Computed values

With r2SCAN, we obtain for SrCa2Ti2O7 [I4/mmm] a bulk modulus K of 165 GPa.

Calculations on ZrNi2Cu [Pmmn] with r2SCAN yield a bulk modulus K of 171 GPa.